Computed values

Ge5Si3 (R3m), -1.2% uniaxial strain along [11-20]; HSEsol; calculated band gap: 0.85 eV
Nb5Co (P2/m); SevenNet-l3i5 (machine-learned potential); volume: 17.3 Å³ per atom